With MVS, we obtain for MoNiSi(1 0 0) surface (No. 62) (d_slab = 8.9 Å) a density of states within about 0.2 eV of the Fermi level of 0.567 states/eV per atom.
Calculations on MoPtNi2 (I-4m2) with DFT (PBEsol) yield a density of states within about 0.2 eV of the Fermi level of 0.784 states/eV per atom, a mean Fermi velocity of 3.036 10⁵ m/s, a shear modulus (Hill average) of 108.7 GPa, a Young's modulus (Hill average) of 288.2 GPa, an elastic constant C11 of 349.1 GPa and an elastic constant C12 of 245.6 GPa.
Calculations on SrPdNiZn(112̄0) surface (No. 160) (d_slab = 8.5 Å) with DFT (LDA) yield a density of states within about 0.2 eV of the Fermi level of 0.467 states/eV per atom.
With BEEF-vdW, we obtain for the (10-10) surface of Sc6ZnTe2 (P-62m) (6.7 Å film) a density of states within about 0.2 eV of the Fermi level of 1.349 states/eV per atom.
Calculations on rutile iridium oxide with DFT (PBEsol) yield a density of states within about 0.2 eV of the Fermi level of 0.472 states/eV per atom.
With DFT (r2SCAN), we obtain for CrSi2-type tantalum digermanide(0001) surface (d_slab = 4.5 Å) a density of states within about 0.2 eV of the Fermi level of 0.540 states/eV per atom.
Calculations on Ca2In2Bi3 (C2/m) with HSE03 yield a density of states within about 0.2 eV of the Fermi level of 0.210 states/eV per atom.
Calculations on ordered Hf₀.₂Ti₀.₈C(1 1 0) surface (No. 139) (d_slab = 4.4 Å) with r²SCAN+rVV10 (remark: doubtful) yield a density of states within about 0.2 eV of the Fermi level of 0.137 states/eV per atom.
With MS-B86bl, we obtain for LaYPt₂(1 1 0) surface (No. 38) (d_slab = 10.2 Å) a density of states within about 0.2 eV of the Fermi level of 0.791 states/eV per atom.
Calculations on IrCo₂Al₄ (No. 166) with DFT (r2SCAN) yield a density of states within about 0.2 eV of the Fermi level of 0.584 states/eV per atom.
With r²SCAN+D3(BJ), we obtain for Cu3In (P63/mmc) a density of states within about 0.2 eV of the Fermi level of 0.306 states/eV per atom.
Calculations on a (100) film of CaPt2Ga2 (about 8 Å thick (on the ordered crystal's own axes), with Ba for the outermost Ca) with DFT (PBEsol) yield a density of states within about 0.2 eV of the Fermi level of 0.483 states/eV per atom.
With PBEsol+SOC, we obtain for MnFe₂Ni₂ (No. 166) a density of states within about 0.2 eV of the Fermi level of 1.146 states/eV per atom, a largest spin moment on one atom of 3.005 μB and a largest orbital moment on one atom, in size of 0.051 μB.
With DFT (PBEsol), we obtain for Mg₃TaPd₄ (No. 123) a density of states within about 0.2 eV of the Fermi level of 0.383 states/eV per atom, a shear modulus (Hill average) of 58.46 GPa, a Young's modulus (Hill average) of 151.9 GPa, an elastic constant C11 of 213.0 GPa, an elastic constant C12 of 70.80 GPa and an elastic constant C13 of 103.3 GPa.
Calculations on Y₃Pt₂Ni(1 0 1) surface (No. 123) (d_slab = 13.0 Å) with optB86b-vdW yield a density of states within about 0.2 eV of the Fermi level of 0.710 states/eV per atom.
Calculations on a (110) film of Zr3RuO (about 9 Å thick (on the ordered crystal's own axes), with Hf for the outermost Zr) with TASK yield a density of states within about 0.2 eV of the Fermi level of 0.658 states/eV per atom.